We ran r²SCAN+rVV10 on FeK3As2 [Ibam, no. 72] and found that its average electron effective mass is 2.50 m₀.

We ran r²SCAN+rVV10 on NbCs2BrCl6 [P-1, no. 2] and found that its average electron effective mass is 4.60 m₀.

When HfNp3K3S8 [R-3m, no. 166] is calculated with r²SCAN+rVV10, the average electron effective mass is 0.41 m₀.

When K6O9S2 [Fm-3m, no. 225] is calculated with r²SCAN, the average electron effective mass is 0.58 m₀.

We ran r²SCAN+rVV10 on K2BiAlTe4 [I-42m] and found that its average electron effective mass is 0.44 m₀.

When Mn2Si4O11 [P-1, no. 2] is calculated with r²SCAN+U, the average electron effective mass is 11.00 m₀.

When C20H15ClN2O [P-1, no. 2] is calculated with r²SCAN+rVV10, the average electron effective mass is 5.00 m₀.

We ran r²SCAN on CdAgCs2F6 [I4/mmm, no. 139] and found that its average electron effective mass is 3.40 m₀.

When HgKF [P4/nmm, no. 129] is calculated with r²SCAN+rVV10, the average electron effective mass is 0.37 m₀.

When Al2YbAs2O7 [R32, no. 155] is calculated with r²SCAN, the average electron effective mass is 1.50 m₀.

We ran r²SCAN on ErDy2K3O6 [C2/m, no. 12] and found that its average electron effective mass is 0.67 m₀.

We ran r²SCAN on Na3P11 [Pbcn, no. 60] and found that its average electron effective mass is 2.00 m₀.

When V2ZnO4 [P1, no. 1] is calculated with r²SCAN+U, the average electron effective mass is 8.00 m₀.

When NaSnHPO4F [Pnma, no. 62] is calculated with r²SCAN+rVV10, the average electron effective mass is 1.10 m₀.

We ran r²SCAN+rVV10 on RbAgZnTe2 [Cmme] and found that its average electron effective mass is 0.48 m₀.

We ran r²SCAN+U on MnAsO4 [Cmmm, no. 65] and found that its average electron effective mass is 13.00 m₀.

When MoTl2RbCl8 [P2/m, no. 10] is calculated with r²SCAN+U+rVV10, the average electron effective mass is 2.00 m₀.

When ordered Cs0.5Rb1.5S [P-4m2, no. 115] is calculated with r²SCAN+rVV10, the average electron effective mass is 0.36 m₀.

We ran r²SCAN+rVV10 on HI [C2/c] and found that its average electron effective mass is 0.54 m₀.

When ScYO3 [P63cm, no. 185] is calculated with r²SCAN, the average electron effective mass is 0.99 m₀.

When SnHg3O2F6 [P-3m1, no. 164] is calculated with r²SCAN+rVV10, the average electron effective mass is 0.61 m₀.

When C9H21Bi [Pc, no. 7] is calculated with r²SCAN+rVV10, the average electron effective mass is 1.50 m₀.

We ran r²SCAN+rVV10 on C12H21BrO3 [P-1, no. 2] and found that its average electron effective mass is 4.00 m₀.

When MnBaSe2 [P21/c, no. 14] is calculated with r²SCAN+rVV10, the average electron effective mass is 1.70 m₀.